Calculations on tetragonal ReCrO6 (P4/mmm, tetragonal) with r2SCAN meta-GGA (remark: doubtful) yield a density of states within about 0.4 eV of the Fermi level of 0.274 states/eV per atom.
With r2SCAN meta-GGA, we obtain for As_In^{0} in cubic Mo6InAs (Pm-3, cubic) (32-atom host supercell) a density of states within about 0.4 eV of the Fermi level of 0.533 states/eV per atom.